Calculated properties

crystal, case, theory, Voronoi atomic spin population ρ [electrons]
m-HfO2, "complex formed by a Nb atom occupying a Hf lattice site and a Sc atom occupying a Hf lattice site (Nb_Hf–Sc_Hf), charge -1, spin 1/2, about C1 symmetry, nucleus: Hf with 7 O at 2.05 to 2.26 Å, 3.29 Å from the atom with the most spin", DD-PBE0 on HSE06 geometries, 0.000
4H-SiC, "complex formed by a S atom occupying a C lattice site and a vanadium atom occupying a Si lattice site, 4H polytype, charge +1, spin 1, on the quasi-cubic site of C and the quasi-cubic site of Si, about C3v symmetry, nucleus: Si with 4 C at 1.84 to 1.90 Å, 3.16 Å from the atom with the most spin, mean of 6 alike", DD-PBE0 on HSE06 geometries, 0.006